{"formula": "tetragonal La5Ag4Cd", "sg": "#123", "case": "(001) in-plane biaxial strain of +2%", "xc": "vdW-DF-cx", "computed band gap [eV]": 0.00}